DFT results

1. BC8 Ge: LDA lowest q = 0 optical phonon frequency ν_opt (minus sign if imaginary) 75.36 cm⁻¹
2. NiAgAl2 (Fm-3m): PET-OMat-S (machine-learned potential) lowest q = 0 optical phonon frequency ν_opt (minus sign if imaginary) 116.2 cm⁻¹
3. La₄IrSeS₂ (P2/m): PET-OMAD-S (machine-learned potential) lowest q = 0 optical phonon frequency ν_opt (minus sign if imaginary) 50.03 cm⁻¹
4. ZnHg₅S₂Te₄ (P3m1): PET-OMat-S (machine-learned potential) lowest q = 0 optical phonon frequency ν_opt (minus sign if imaginary) 14.81 cm⁻¹